According to rev-vdW-DF2, Rh(acac) adsorbed on Si-terminated MnP-type RhSi(011) (axes b < a < c) (acac: acetylacetonate) has a shortest interfacial Rh–Si bond, adsorbate Rh to surface Si of 2.37 Å, a minimum Rh-Rh bond length between adsorbate and surface of 2.71 Å, a shortest interfacial O–Si bond, adsorbate O to surface Si of 1.70 Å, a longest C–C bond in the adsorbed species of 1.50 Å, a maximum C-O bond length within the adsorbate of 1.40 Å and a maximum Rh-C bond length within the adsorbate of 2.23 Å.